HSE06+D3 run on ordered Hf0.5Zr0.5Br4 in P2, no. 3 finished: theoretical minimum direct energy gap = 4.107 eV